Calculated properties

SevenNet-l3i5 (machine-learned potential) run on orthorhombic NbO5Ta [Amm2, orthorhombic] (remark: doubtful: the cell and its end members may not have kept one structure) finished: alloy formation enthalpy from the Cmmm parent compounds Ta2O5 and Nb2O5 = -1.344 meV/atom